Calculated properties

| Crystal | Symmetry | Functional | Shear modulus (Hill average) [GPa] | Young's modulus (Hill average) [GPa] | Poisson's ratio (Hill average) | Longitudinal speed of sound in a polycrystal [km/s] | Transverse speed of sound in a polycrystal [km/s] |
|---|---|---|---|---|---|---|---|
| CaCuBiTe3 | P21/m | DFT-PBEsol | 13.51 | 36.17 | 0.339 | 2.899 | 1.432 |